Q: What does PET-OMat-S (machine-learned potential) give for HgAs2O6 (P-31m) (remark: without LO-TO splitting)?
A: The highest Γ-point phonon frequency is 690 1/cm.

Task: estimate the r2SCAN+D3(BJ) result for TiSnS4 (P3m1).
Answer: heat of formation -1.05 eV atom⁻¹

Q: What does PBE+U give for La2NiZnSe6 (lanthanum nickel zinc selenide) (R-3)?
A: The DOS at the Fermi level is 0.523 states/eV per atom.

Task: estimate the SevenNet-l3i5 (machine-learned potential) result for InGa2AlO6 (indium gallium aluminum oxide) (Cm).
Answer: min. optical phonon freq. at Γ (imag. as negative) 89.80 1/cm

Task: estimate the PET-OMAD-S (machine-learned potential) result for Ta4WTi2C7 (tantalum tungsten titanium carbide) (Cm) (remark: without LO-TO splitting).
Answer: highest Γ-point phonon frequency 711 1/cm

Q: What does optB88-vdW give for TiSnAs2S2 (Imm2)?
A: The N(E) within ~0.2 eV of EF is 0.542 states/eV per atom.

Task: estimate the rev-vdW-DF2+U result for AuAlO2 (I4mm) (at 8 GPa).
Answer: calculated energy gap 0.00 eV

Task: estimate the PET-MAD-S 1.6 (machine-learned potential) result for Ba2SnTiO6 (Amm2) (-1% biaxial strain in the (001) plane).
Answer: energy relative to the unstrained structure 2.850 meV per atom and mean in-plane stress (negative in compression) -3.401 GPa